Simulation summary

cadmium carbodiimide [R-3m] by r²SCAN (remark: without LO-TO splitting) -> top optical phonon 2042 cm⁻¹
Ba<sub>2</sub>Bi<sub>2</sub>O<sub>2</sub>Te<sub>2</sub>S [C2/m] by GGA-PBEsol -> shear modulus (Hill average) 22.64 GPa, Young's modulus (Hill average) 57.56 GPa, highest zone-centre vibration of the computed cell 492.1 cm⁻¹, energy of mixing from Ba2Bi2O2S3 and Ba2Bi2O2Te3 in the C2/m structure -16.29 meV/atom, Poisson's ratio (Hill average) 0.271, longitudinal speed of sound in a polycrystal 3.253 km/s